DFT results

compound	symmetry	system	functional	remark	result
monoclinic hafnium vanadium oxide HfV3O8	C2/m, No. 12	-	DFT-r2SCAN	doubtful: it includes the strain energy of another functional's geometry	ΔEf -2.92 eV per atom
trigonal indium gallium phosphide InGa2P3	P3m1, No. 156	+0.5% biaxial strain in the (0001) plane	PBEsol+D3(BJ)	-	atomic volume 21.7 Å3/atom